Computed values

| formula | space group | method | separation of the two highest valence bands in the VBM spin channel [eV] |
|---|---|---|---|
| Sr2PtN2 | I4/mmm, #139 | r2SCAN | 0.55 |